## amorphous In-Ga-O with In:Ga = 2:1, In atom (with a share of the trapped electrons; neighbours O at 2.10, 2.21, 2.24, 2.29 and 2.37 Å; nearest metal Ga at 3.10 Å; 2.06 Å from the defect) at an O vacancy (charge 0; the missing O was bonded to 2 In and 1 Ga; nearest metals In at 1.9 Å, In at 2.1 Å, Ga at 2.2 Å, In at 3.6 Å and In at 3.6 Å)
r2SCAN ΔSCF results
remark: not checked against measurements; a learned potential made the glass; it may ionize in a larger cell
In 3d XPS binding energy shift vs. the mean over In atoms in the defect-free film: -0.20 eV

## amorphous In-Zn-O with In:Zn = 2:1, random atom, free of defects
r2SCAN ΔSCF results
remark: not checked against measurements; a learned potential made the glass
site-averaged In 3d CLS (16 sites, site BE minus mean In BE in the defect-free film): -0.06 eV
In 3d core-level binding energy shift relative to the In average in the defect-free film (minimum over 16 sites): -0.41 eV
highest In 3d core-level shift among 16 sites, relative to the mean In 3d binding energy of the defect-free film: 0.58 eV
1σ of the In 3d CLS (N = 16 sites): 0.27 eV
In 3d BE shift vs. the defect-free film's In mean (average of the 3 sites with 5 O as bonded neighbors): 0.11 eV
In 3d BE shift vs. the defect-free film's In mean (average of the 12 sites with 6 O as bonded neighbors): -0.15 eV

## amorphous indium gallium zinc oxide with an atomic ratio of In:Ga:Zn = 1:4:1, In atom (with a share of the trapped electrons; neighbours O at 2.12, 2.20, 2.34 and 2.50 Å; nearest metal Ga at 2.67 Å; 1.83 Å from the defect) at an O vacancy holding one H (charge -1; as H on metal; the missing O was bonded to 1 In, 1 Ga and 1 Zn; nearest metals Ga at 1.5 Å, In at 1.8 Å, Zn at 2.3 Å, In at 3.4 Å and Ga at 3.6 Å)
HSE06 ΔSCF on r2SCAN geometries results
remark: not checked against measurements; a learned potential made the glass; metals trap two of the electrons, and in HSE06 such forms are almost never as stable as charge +1; without the cell's charged background, about 0.2 eV higher per unit of positive charge
In 3d XPS binding energy shift vs. the mean over In atoms in the defect-free film: -0.48 eV

## a-HfO₂/a-In₃GaZn₂O₈ stack, In atom (bonded to 4 O at 2.17 to 2.31 Å and 1 Zn at 2.65 Å; 1.9 Å from the defect's centre; 1.4 Å into the amorphous In3GaZn2O8 from the interface) at an O vacancy (charge 0; 0.4 Å into the amorphous HfO2 from the interface) in a stack
r2SCAN ΔSCF on HSE06 geometries results
remark: atoms' shifts narrowly missed their lab check; one small model of the interface
In 3d binding energy shift relative to the average inside the defect-free amorphous In₃GaZn₂O₈: -0.65 eV

## amorphous indium gallium zinc oxide with an atomic ratio of In:Ga:Zn = 3:2:1, In atom (with a share of the trapped electrons; neighbours O at 2.18, 2.18, 2.18 and 2.31 Å; nearest metal In at 2.84 Å; 3.67 Å from the defect) at an O vacancy holding one H (charge -1; as H on metal; the missing O was bonded to 1 In, 1 Ga and 1 Zn; nearest metals Zn at 1.9 Å, Ga at 1.9 Å, In at 2.2 Å, Ga at 3.2 Å and In at 3.7 Å)
r2SCAN ΔSCF results
remark: not checked against measurements; a learned potential made the glass; metals trap two of the electrons, and in HSE06 such forms are almost never as stable as charge +1; without the cell's charged background, about 0.2 eV higher per unit of positive charge
In 3d XPS binding energy shift vs. the mean over In atoms in the defect-free film: -0.04 eV

## amorphous In-Ga-O with In:Ga = 1:2, In atom (with a share of the trapped electrons; neighbours O at 2.19, 2.20, 2.23, 2.27 and 2.29 Å; nearest metal In at 2.83 Å; 2.08 Å from the defect) at an O vacancy holding one H (charge -1; as H on metal; the missing O was bonded to 2 In and 2 Ga; nearest metals In at 1.8 Å, Ga at 2.0 Å, In at 2.1 Å, Ga at 2.5 Å and Ga at 3.7 Å)
LAK ΔSCF on r2SCAN geometries results
remark: not checked against measurements; a learned potential made the glass; metals trap two of the electrons, and in HSE06 such forms are almost never as stable as charge +1; without the cell's charged background, about 0.2 eV higher per unit of positive charge
In 3d XPS binding energy shift vs. the mean over In atoms in the defect-free film: -0.65 eV

## amorphous In-Zn-O with In:Zn = 1:5, In atom (with a share of the trapped electrons; neighbours O at 2.18, 2.22 and 2.24 Å; H at 2.45 Å; nearest metal Zn at 2.98 Å; 1.72 Å from the defect) at an O vacancy holding one H (charge -1; as H on metal; the missing O was bonded to 2 In and 1 Zn; nearest metals In at 1.7 Å, Zn at 1.8 Å, In at 2.6 Å, Zn at 2.8 Å and In at 3.0 Å)
r2SCAN ΔSCF results
remark: not checked against measurements; a learned potential made the glass; it may ionize in a larger cell; metals trap two of the electrons, and in HSE06 such forms are almost never as stable as charge +1; without the cell's charged background, about 0.2 eV higher per unit of positive charge
In 3d XPS binding energy shift vs. the mean over In atoms in the defect-free film: -0.51 eV

## amorphous indium gallium zinc oxide with an atomic ratio of In:Ga:Zn = 2:3:1, In atom (with a share of the trapped electrons; neighbours O at 2.12, 2.19, 2.23 and 2.45 Å; nearest metal In at 2.75 Å; 2.91 Å from the defect) at interstitial H (charge -1; as a hydroxyl; nearest metals Ga at 2.5 Å, In at 2.7 Å, Ga at 2.9 Å, In at 2.9 Å and Ga at 3.1 Å)
r2SCAN ΔSCF results
remark: not checked against measurements; a learned potential made the glass; metals trap two of the electrons, and in HSE06 such forms are almost never as stable as charge +1; without the cell's charged background, about 0.2 eV higher per unit of positive charge
In 3d XPS binding energy shift vs. the mean over In atoms in the defect-free film: -0.66 eV